First-principles data

WSSe (space group Pnma), sheet, 2 layers by r2SCAN+D3(BJ) -> cleavage energy 0.47 J/m²